Computed values

compound & theory & band offset VBM(film) − VBM(substrate) [eV] & band offset CBM(film) − CBM(substrate) [eV] \\
\hline
P-43m Cu3TaSe4(110)/I-42d CuGaSe2(110) stack & r2SCAN+rVV10 with HSE06 band edges & 0.0830 & 1.11 \\
Pnnm OsP2(101)/I-42d CuGaSe2(101) stack & r2SCAN+rVV10 with HSE06 band edges & 0.186 & 0.199 \\